Calculated properties

Zn$_3$CdO$_2$S$_2$ (C2) / MACE-MPA-0+D3(BJ) (machine-learned potential) / transverse speed of sound in a polycrystal 2.281 km/s / elastic Debye temperature 301.4 K
MoFe$_2$Ni (P4/mmm), at 2.5 gigapascals / DFT-r2SCAN (remark: doubtful) / density of states within about 0.2 eV of the Fermi level 0.674 states/eV per atom / mean Fermi velocity 3.306 10⁵ m/s / spin polarisation near the Fermi level -7.47 % / largest spin moment on one atom 1.910 μB
BaAg2Se2 (I41/amd) / Hartree-Fock / volume 35.1 Å³/atom
Bi$_2$S$_2$Te (I4/mmm) / DFT (LDA) / density of states within about 0.2 eV of the Fermi level 0.292 states/eV per atom